Calculated properties

Ag$_2$AlBS$_4$ [I$\bar{4}$], hole-type charge carriers | r2SCAN+SOC | thermoelectric power (TEP) at 900 K with doping of 1e+18 per cubic centimetre: 790 μV K⁻¹ | thermoelectric power (TEP) at 900 K with doping of 1e+19 per cubic centimetre: 592 μV K⁻¹ | thermoelectric power (TEP) at 900 K with doping of 1e+20 per cubic centimetre: 395 μV K⁻¹ | thermoelectric power (TEP) at 900 K with doping of 1e+21 per cubic centimetre: 203 μV K⁻¹